DFT results

F-covered AlN(0001) (3 F per 4 topmost Al), surface Al atom (bonded to 3 N, and to C and Zn of the adsorbate; 1.7 Å below the adsorbate-free surface's top heavy atom; one of 2 alike) beside intact adsorbed ZnEt2, coverage 1.00 per nm² by HSE06 ΔSCF on r²SCAN+rVV10 geometries (remark: its lab check passed, but had no case like this; the slab has an unscreened polarization field; the slab's own field lowers the top's lines by roughly 0.55 eV against the substrate's; at best metastable, as a reacted form is lower; a bond of the surface opens) => ΔBE(Al 2p3/2) vs. the substrate peak 0.15 eV